Computed values

We ran HSE06, on r2SCAN+rVV10's cells on lithium zinc antimonide (LiZnSb) (space group F-43m, No. 216) and found that its HSE06 bandgap shift for an in-plane strain of +1% is -114 meV.